First-principles data

r²SCAN gives orthorhombic AgThCuS3 [Cmcm, no. 63] (constrained to the KThCuS3 lattice) (remark: doubtful) a directional harmonic mean hole mass ⟨1/mh*⟩⁻¹ of 1.006 m0.
PBEsol gives a nanosheet of ZnGeCl6 (constrained to the CdGeCl6 lattice) a mean nearest-neighbour (NN) spacing of 2.348 Å, a vertical height h between the lowest and highest atoms of 2.659 Å and a mean bond length between the Zn site and its 6 nearest neighbours of 2.492 Å.
LDA predicts that rhombohedral PtNiCu2 [R-3m, no. 166] (remark: doubtful) has an average DOS within approximately ±0.2 eV of the Fermi level of 0.686 states/eV per atom.
r²SCAN gives In4GaSb5 [R3m] (remark: doubtful: it includes the strain energy of another functional's geometry) an E_f of -0.23 eV atom⁻¹.
PBEsol predicts that orthorhombic hafnium silicate [Ima2, no. 46] (P = 3 GPa) has a theoretical min. direct gap of 4.696 eV.
PBE predicts that orthorhombic HfNbSi2 [Pmmm, no. 47] has an E_f of -0.40 eV atom⁻¹.
PBE predicts that BaCaSn2O6 [P4/mmm] has an E_f of -1.98 eV atom⁻¹.
PBEsol+SOC predicts that a nanosheet of ordered Hf0.75Ti0.25SeTe has an average DOS within approximately ±0.2 eV of the Fermi level of 0.268 states/eV per atom.
HSE06 predicts that InTaC2 [P63mc] has a theoretical Eg of 1.21 eV.
PET-OMAD-S (machine-learned potential) gives monoclinic ordered In0.5Ga0.5As0.75Sb0.25 [Cm, no. 8] (under biaxial strain of -3% in the (001) plane) a volume of 25.9 Å³/atom.
LDA gives a sheet of CrSe2 (on the lattice of VSe2) an average DOS within approximately ±0.2 eV of the Fermi level of 0.721 states/eV per atom and a largest local spin magnetic moment μ_spin of 0.000 μ_B.
HSE06 gives trigonal MgNiO2 [P3m1, no. 156] a theoretical Eg of 4.22 eV.
PBE gives tetragonal Li2PbNP [P4/mmm, no. 123] an average DOS within approximately ±0.2 eV of the Fermi level of 0.522 states/eV per atom, an isotropic shear modulus μ (Hill approximation) of 34.70 GPa, a Young's modulus E in the Hill approximation of 88.22 GPa, a C11 of 125.7 GPa, a C12 of 40.79 GPa and a C13 of 28.49 GPa.
r²SCAN gives orthorhombic ordered PbS0.25Se0.25Te0.5 [Pmm2, no. 25] (under biaxial strain of +1.6% in the (001) plane) (remark: doubtful: the result may have an error that comes from the set-up or the analysis) an electron effective mass of 0.18 m0.
SCAN gives 19H-silicon carbide (remark: doubtful: it includes the strain energy of another functional's geometry) an E_f of -0.34 eV atom⁻¹. Experiment gives SiC (phase not stated) a formation enthalpy of -65.3 kJ/mol, or -0.338 eV/atom (298 K).
r²SCAN gives monoclinic Zn2Al5 [C2/m, no. 12] (under biaxial strain of -3% in the (001) plane) (remark: doubtful) an E(ε) − E(0) of 8.315 meV per atom.
PBEsol predicts that monoclinic TiSn3S6Se2 [Cm, no. 8] (under biaxial strain of +1.2% in the (001) plane) has an E(ε) − E(0) of 1.541 meV per atom and an average in-plane stress (σxx + σyy)/2 (tensile > 0) of 0.955 GPa.
r²SCAN predicts that monoclinic HfZr4C2N3 [Cm, no. 8] (under biaxial strain of -2.4% in the (001) plane) has an average DOS within approximately ±0.2 eV of the Fermi level of 0.231 states/eV per atom.
HSE06 gives a nanosheet of Ge2In2S5 a theoretical Eg of 1.14 eV.
HSE06 predicts that trigonal ordered Cd0.5Hg0.5Te [P3m1, no. 156] has a theoretical min. direct gap of 0.398 eV.
PET-OMat-S (machine-learned potential) predicts that trigonal cobalt(III) phosphate [P3121, no. 152] has a C44 of 21.44 GPa, a ν (Hill average) of 0.238, an isotropic aggregate VP of 3.954 km/s, a polycrystalline shear wave velocity of 2.318 km/s and a θD from the mean sound velocity of 316.1 K.
bond-order (force field) predicts that rhombohedral ordered Cd0.5Zn0.5Te [R3m, no. 160] has a frequency of the lowest Γ-point optical mode (negative values denote imaginary frequencies) of 62.17 cm⁻¹.
PBE+D3(BJ) gives trigonal Al2B4N5As [P3m1, no. 156] a volume of 10.6 Å³/atom.
PET-OMat-S (machine-learned potential) predicts that Hf3W5N8 [Pmm2] (remark: without LO-TO splitting) has an ω_max(Γ) of 643 cm⁻¹.
LDA gives rhombohedral NiPtF6 [R-3, no. 148] (under biaxial strain of +1.5% in the (0001) plane) (remark: doubtful) an electron effective mass of 6.95 m0.
PBE+D3 gives Zn4S3Se [Pm] an electron effective mass of 0.16 m0.
GW (G0W0@PBE) predicts that monoclinic TlGeBrI2 [Cm, no. 8] (constrained to the CsGeBrI2 lattice) has a theoretical Eg of 1.37 eV.
r²SCAN gives WTi3O8 [C2/m] a magnetic moment per atom of 0.16 μ_B/atom.
PET-MAD-S 1.6 (machine-learned potential) predicts that AlSbP2Br2 [P2/m] (at 3 GPa) has a volume of 22.6 Å³/atom.
HSEsol gives a nanosheet of nickel phosphorus trisulfide (remark: not the ground state) a largest local spin magnetic moment μ_spin of 1.435 μ_B.
MACE-MPA-0+D3(BJ) (machine-learned potential) predicts that orthorhombic Gd2OSe2 [Pnma, no. 62] has an E_f of -2.61 eV atom⁻¹.
PBE predicts that hexagonal TaNb2C3 [P-6m2, no. 187] has a C33 of 703.2 GPa and a C44 of 52.69 GPa.